Calculated properties

DFT (PBE) run on LuAl₃O₆ (R3) finished: a-axis length = 5.052 Å, unit-cell parameter c = 13.42 Å, ρ = 5.910 g/cm3, avg. NN distance rNN = 1.921 Å, minimum first-shell coordination distance d_min of Lu = 2.133 Å, longest center-to-vertex distance in the Lu coordination polyhedron = 2.364 Å
DFT (PBE) run on HoNiAl₉ (P6₃/mmc) finished: a-axis length = 7.493 Å, unit-cell parameter c = 7.912 Å
DFT-LDA run on ordered AlP₀.₇₅As₀.₂₅ (Amm2), -1.2% (001) biaxial strain finished: a-axis length = 3.838 Å, b-axis lattice constant = 7.675 Å, unit-cell parameter c = 11.12 Å, ρ = 2.797 g/cm3, avg. NN distance rNN = 2.358 Å, minimum first-shell coordination distance d_min of As = 2.402 Å
r2SCAN meta-GGA run on Hf₂SnGeO₈ (Immm), +0.5% (100) biaxial strain finished: a-axis length = 6.232 Å, b-axis lattice constant = 6.692 Å, unit-cell parameter c = 6.743 Å, ρ = 7.987 g/cm3, avg. NN distance rNN = 1.974 Å, minimum first-shell coordination distance d_min of Hf = 2.049 Å
DFT (PBE) run on BaNi2In9 (P6/mmm) finished: a-axis length = 8.867 Å, unit-cell parameter c = 4.382 Å
DFT (PBEsol) run on RuNiAl₂ (P4/mmm) finished: a-axis length = 2.971 Å, unit-cell parameter c = 5.676 Å, ρ = 7.083 g/cm3, avg. NN distance rNN = 2.534 Å, minimum first-shell coordination distance d_min of Ni = 2.532 Å, longest center-to-vertex distance in the Ni coordination polyhedron = 2.971 Å
PBE+D3(BJ) run on Bi₂Sr₂MgCu₂O₈ (I4/mmm), pressurized to 6 GPa finished: a-axis length = 3.650 Å, unit-cell parameter c = 29.45 Å, ρ = 7.386 g/cm3, avg. NN distance rNN = 2.124 Å, minimum first-shell coordination distance d_min of Cu = 1.825 Å, longest center-to-vertex distance in the Cu coordination polyhedron = 1.825 Å
DFT (PBE) run on InGaAl₂Sb₄ (P4̄m2) finished: a-axis length = 4.475 Å, unit-cell parameter c = 12.64 Å, ρ = 4.761 g/cm3, avg. NN distance rNN = 2.722 Å
DFT (PBE) run on Li₂TaNbO₆ (R3) finished: a-axis length = 5.187 Å, unit-cell parameter c = 13.96 Å, ρ = 5.879 g/cm3, avg. NN distance rNN = 1.940 Å, minimum first-shell coordination distance d_min of Nb = 1.903 Å, longest center-to-vertex distance in the Nb coordination polyhedron = 2.122 Å
DFT-LDA run on CrFePd₆ (I4mm), [110] axis strained uniaxially by +0.75% (remark: doubtful: the cells may be in different spin or electronic states, so their differences needn't come from the stated change) finished: a-axis length = 3.799 Å, unit-cell parameter c = 15.16 Å, ρ = 11.33 g/cm3, avg. NN distance rNN = 2.669 Å, minimum first-shell coordination distance d_min of Fe = 2.660 Å, longest center-to-vertex distance in the Fe coordination polyhedron = 2.705 Å
DFT (PBE) run on PtPd₂NiGe₄ (Pm), -1.5% (001) biaxial strain finished: a-axis length = 5.633 Å, b-axis lattice constant = 3.579 Å, unit-cell parameter c = 6.276 Å, ρ = 9.936 g/cm3, avg. NN distance rNN = 2.464 Å, minimum first-shell coordination distance d_min of Ni = 2.436 Å
DFT (PBEsol) run on Ba₂ZrTiO₆ (P4/mmm), +1.2% (001) biaxial strain finished: a-axis length = 5.833 Å, unit-cell parameter c = 4.083 Å, ρ = 6.092 g/cm3, avg. NN distance rNN = 2.192 Å, minimum first-shell coordination distance d_min of Zr = 2.042 Å, longest center-to-vertex distance in the Zr coordination polyhedron = 2.126 Å
r2SCAN meta-GGA run on KAuC₂N₂ (R3̄) finished: a-axis length = 7.209 Å, unit-cell parameter c = 26.64 Å, ρ = 3.590 g/cm3, avg. NN distance rNN = 1.578 Å; vs experiment: a = 7.303, c = 26.357 Å, density = 3.45 g/cm³ (298 K)
PBE+D3(BJ) run on HfSSe (P3m1), [11̄00] axis strained uniaxially by -1.5% finished: a-axis length = 3.618 Å, unit-cell parameter c = 5.938 Å, ρ = 7.080 g/cm3, avg. NN distance rNN = 2.567 Å, minimum first-shell coordination distance d_min of S = 2.524 Å, longest center-to-vertex distance in the S coordination polyhedron = 2.533 Å
DFT (PBEsol) run on Pt₃Cd₃Sn₂ (Pm), -3% (001) biaxial strain finished: a-axis length = 5.531 Å, b-axis lattice constant = 4.191 Å, ρ = 12.61 g/cm3, avg. NN distance rNN = 2.691 Å, minimum first-shell coordination distance d_min of Pt = 2.622 Å, ε⊥ (normal to the (001) plane) = 6.040 %
PBE+D3(BJ) run on V2Sn2S7Se (P3m1), -1% uniaxial strain along [11-20] finished: a-axis length = 3.494 Å, unit-cell parameter c = 22.68 Å, ρ = 4.479 g/cm3, avg. NN distance rNN = 2.473 Å, minimum first-shell coordination distance d_min of Sn = 2.531 Å, longest center-to-vertex distance in the Sn coordination polyhedron = 2.541 Å
DFT (PBEsol) run on strontium (Sr) (Im3̄m) finished: a-axis length = 4.677 Å, ρ = 2.844 g/cm3, avg. NN distance rNN = 4.050 Å, minimum first-shell coordination distance d_min of Sr = 4.050 Å, longest center-to-vertex distance in the Sr coordination polyhedron = 4.050 Å; vs experiment: a = 4.85 Å (γ, cI2), density = 2.52 g/cm³ (γ, bcc, high-temperature phase, actual measurement temperature unclear)
DFT (PBEsol) run on PtPdSi (Amm2), +1.6% (001) biaxial strain finished: a-axis length = 3.611 Å, b-axis lattice constant = 11.24 Å, unit-cell parameter c = 6.341 Å, ρ = 12.76 g/cm3, avg. NN distance rNN = 2.430 Å, minimum first-shell coordination distance d_min of Pd = 2.384 Å
DFT (PBEsol) run on Ta₅Nb₂Ru₇ (P4/mmm) finished: a-axis length = 3.022 Å, unit-cell parameter c = 23.85 Å, ρ = 13.71 g/cm3, avg. NN distance rNN = 2.694 Å, minimum first-shell coordination distance d_min of Ta = 2.645 Å, longest center-to-vertex distance in the Ta coordination polyhedron = 3.420 Å
r2SCAN meta-GGA run on diplatinum silicide (Pt₂Si) (P6̄2m), [0001] axis strained uniaxially by +2.4% finished: a-axis length = 6.425 Å, unit-cell parameter c = 3.701 Å, ρ = 15.75 g/cm3, avg. NN distance rNN = 2.400 Å, minimum first-shell coordination distance d_min of Pt = 2.355 Å, longest center-to-vertex distance in the Pt coordination polyhedron = 2.880 Å; vs experiment: unstrained Pt2Si (C22, P-62m): a = 6.525, c = 3.603 Å; unstrained Pt2Si (β, Fe2P type, P-62m): density = 16.271 g/cm³ (X-ray density)
DFT (PBEsol) run on GeSi2O6 (C222), +0.8% biaxial strain in the (010) plane finished: a-axis length = 5.213 Å, b-axis lattice constant = 8.991 Å, unit-cell parameter c = 5.741 Å, ρ = 2.775 g/cm3, avg. NN distance rNN = 1.643 Å, minimum first-shell coordination distance d_min of Si = 1.627 Å
r2SCAN meta-GGA run on Ta₅NbC₂N₄ (Cm), [001] axis strained uniaxially by +1.5% finished: a-axis length = 10.48 Å, b-axis lattice constant = 5.836 Å, unit-cell parameter c = 5.327 Å, ρ = 12.69 g/cm3, avg. NN distance rNN = 2.098 Å, minimum first-shell coordination distance d_min of Ta = 2.050 Å
PBE+U run on Na4FeF7 (F-43m) finished: a-axis length = 9.409 Å
PBE+D3(BJ) run on CdGeS2 (I4/mcm), +0.75% uniaxial strain along [001] finished: a-axis length = 8.270 Å, unit-cell parameter c = 5.879 Å, ρ = 4.116 g/cm3, avg. NN distance rNN = 2.449 Å, minimum first-shell coordination distance d_min of Cd = 2.939 Å, longest center-to-vertex distance in the Cd coordination polyhedron = 2.939 Å